First-principles data

reaction Mo(CH2CHCHCH2)3* + O* → Mo(CH2CHCHCH2)2* + CH2CHCH(CH2)O* on Mo(110) precovered with 9.1 O per nm², surface cell area 1.75 nm² | RPBE//rev-vdW-DF2 (remark: the barrier may be too high, as the path starts above the reactants' lowest state; the layer rearranges into a higher form than its reference, and a lower one may exist; only an estimate, as no saddle converged) | activation barrier from the separately adsorbed reactants: 3.26 eV
reaction Rh(acac)(CO)2* + O* → Rh(acac)(CO)* + CO2* on Rh(211) precovered with 7.9 O per nm², 1.78 nm² cell, acac: acetylacetonate | r2SCAN+rVV10//rev-vdW-DF2 (remark: the same calculation in rev-vdW-DF2 missed its lab check on clean surfaces' barriers; the surface itself rearranges; the layer rearranges into a higher form than its reference, and a lower one may exist; the barrier may be too high, as the path starts above the reactants' lowest state; the barrier may be too low, as DFT didn't follow the whole path; DFT didn't follow the whole path; the slab's lower magnetic state isn't used) | activation barrier from the separately adsorbed reactants: 2.16 eV
the reaction AlH3I* + ZrI3* → ZrHI3* + AlH2I* on Al-terminated D023-ZrAl3(110) | rev-vdW-DF2 (remark: this method missed its lab check) | activation barrier from the separately adsorbed reactants: 0.21 eV
CH2CC(O)O* + O* → CHCC(O)O* + OH* step on the (100) surface of Ir | optB88-vdW//rev-vdW-DF2 (remark: the same calculation in rev-vdW-DF2 missed its lab check) | activation barrier from the separately adsorbed reactants: 1.14 eV
BH3* + F* → BH2* + HF* step on the (111) surface of Pt | RPBE//rev-vdW-DF2 (remark: only an estimate, as no saddle converged; the top lies below the separated reactants or products) | activation barrier from the separately adsorbed reactants: -0.17 eV